When the (010) face of Zr8CN2 [C2/m] (7.7 Å film) is calculated with r2SCAN+D3(BJ), the E_surf is 2.21 J m-2.